DFT results

We ran HSE06 on r2SCAN geometries on Au on an interstitial site at the 90° Lomer dislocation in cubic Si [#227] (Burgers vector 1/2⟨110⟩, line along ⟨110⟩, glide plane (001), core structure: 5/7 ring, one defect per 15.4 Å of line) (remark: the same calculation in r2SCAN missed its lab check; the crystal between the cell's cores is strongly sheared) and found that its Eb to the dislocation (Eb > 0 attractive), EF at midgap, q_core = 0, q_bulk = +1 is 1.83 eV, its dislocation binding energy of the defect with charge +1, positive if attractive is 1.82 eV, its dislocation binding energy of the defect with charge 0, positive if attractive is 2.23 eV and its dislocation binding energy of the defect with charge -1, positive if attractive is 2.48 eV.